Calculated properties

We ran LDA on r2SCAN+rVV10 geometries on a short-circuited capacitor of tetragonal P42/nmc ZrO2(100) with Ti-terminated TiN(111) electrodes (8 cation planes thick, clamped to the polar phase's lattice, pseudocubic indices, fourfold axis in the plane along the polar phase's long axis, rock-salt TiN strained to fit the film, abrupt single-domain model) (remark: not checked against measurements) and found that its relative energy (same capacitor with a polar film = 0) is 3 meV per formula unit.